Computed values

## SnPbCu2SeTe3 in Ama2, No. 40
PET-OMat-S (machine-learned potential) results
lowest zone-center optical phonon frequency (negative if imaginary): 11.11 cm⁻¹

## ZnMnAgAsTe4 in I-4, No. 82
DFT-PBEsol results
calculated energy band gap: 0.25 eV

## CoBaO2H in P4/mmm, No. 123
SCAN+rVV10 results
DOS near EF (about ±0.2 eV): 0.350 states/eV per atom
spin polarization near the Fermi level: -31.66 %
maximum site-projected spin moment: 2.024 μB

## InPt6Mn in P4/mmm, No. 123
DFT-PBEsol results
DOS near EF (about ±0.2 eV): 0.769 states/eV per atom
spin polarization near the Fermi level: 15.00 %
maximum site-projected spin moment: 3.624 μB

## TiTeSe2 in Pm, No. 6, uniaxial [100] strain of +3.6%, laterally clamped
r2SCAN+D3(BJ) results
remark: doubtful
longest Ti–X distance (X = first-shell neighbor): 3.261 Å

## AlIn2As2Sb in P-3m1, No. 164, (0001) biaxial strain, ε∥ = -1.5%, ε⊥ = 0
DFT (LDA) results
calculated energy band gap: 0.00 eV

## Ta6GeSb in Pm-3
hybrid DFT (HSE06) results
remark: doubtful: it includes the strain energy of another functional's geometry
formation energy from the elements: -0.23 eV per atom

## Eu2H3Cl in P-3m1, No. 164
DFT (r2SCAN) results
maximum site-projected spin moment: 6.564 μB